Computed values

Q: What does SevenNet-0 (machine-learned potential) give for LiFeN [Pmn21]?
A: The lowest optical phonon frequency at Γ (imaginary shown as negative) is 104.4 1/cm.

Task: estimate the DFT-LDA result for cubic LiNbIrAl [F-43m, no. 216].
Answer: lowest optical phonon frequency at Γ (imaginary shown as negative) 203.1 1/cm